formula	case	method	remark	result
a free-standing (001) film of 6 cation layers cut from monoclinic (P21/c) Hf0.5Zr0.5O2	Hf and Zr in alternate planes, 2×1 cell, bare, doped with 2 Nd for Hf and 1 O vacancy per 53 Å² cell, dopants in the second cation layer at the face with the lower vacuum level before doping	r2SCAN+rVV10	not checked against measurements; the doped film is only metastable; includes a move of the O vacancy to the surface	solution energy (taking up hexagonal Nd2O3 and giving off monoclinic HfO2) 0.450 eV per Nd; change on doping in the vacuum-level step (face with the higher vacuum level before doping minus face with the lower vacuum level before doping) 1.35 eV
a free-standing (100) film of 6 cation layers cut from polar orthorhombic (Pca21) ZrO2	polar axis c, 1×2 cell, bare, doped with 2 Nd for Zr and 1 O vacancy per 51 Å² cell, dopants in the second cation layer	PBEsol on r2SCAN+rVV10 geometries	not checked against measurements	solution energy (taking up hexagonal Nd2O3 and giving off monoclinic ZrO2) 0.526 eV per Nd; change on doping in the vacuum-level step (face near the dopants minus far face) -0.62 eV